{"formula": "HgCd4SSe4", "sg": "R3m", "xc": "Stillinger-Weber (force field)", "Hill-averaged shear modulus G_H [GPa]": 29.90, "Hill-averaged Young's modulus [GPa]": 75.85, "elastic stiffness coefficient c11 [GPa]": 97.53, "elastic stiffness coefficient c12 [GPa]": 34.64, "elastic stiffness coefficient c13 [GPa]": 31.61, "elastic stiffness coefficient c33 [GPa]": 100.9}